Computed values

Co2Fe in P-3m1, trigonal by PBE → magnetic moment 2.0 μB/atom
L12 Fe3Ge, (111)-oriented surface, d_slab = 6.2 Å by PBE → magnetic moment 1.7 μB/atom